Simulation summary

Within HSE06, a Si dangling bond (backed by two Si and one O) with added H near the interface of Al-doped HfO2/SiO2 on Si(001) (0.6 Å below the upper SiO2/Si(001) interface (interface 1), in the Si) (remark: one site in one model; shallow levels aren't counted; a lower structure may be missing) is found to have a most stable charge state over the full Si bandgap of 0.00 e.

Within r2SCAN, a complex of hydrogen with silicon-site boron close to where SiO2 meets (001)-oriented Si (distance from interface 1 into the Si: 0.6 Å) (remark: one site in one model; shallow levels aren't counted) is found to have a most stable charge state over the full Si bandgap of 0.00 e.

a Si vacancy near the interface of Si4O5N2 on Si(001) (5.1 Å into the Si from interface 1, at a site bonded to 4 Si) was studied in HSE06 (remark: one site in one model; shallow levels aren't counted; a nearby site is lower; a lower state of another sort isn't counted), where its most stable charge state over the full Si bandgap equals 0.00 e.